According to HSE06 hybrid DFT, Ra3CaAm2O9 (P-3m1) has a calculated VBM–CBM gap of 2.99 eV.
According to r2SCAN+rVV10, Rb4HgP2S8 (P-1) has a mean Bader charge on rubidium atoms of 0.83 e, a mean Bader charge on mercury atoms of 0.56 e, a mean Bader charge on phosphorus atoms of 1.63 e and a mean Bader charge on sulfur atoms of -0.89 e.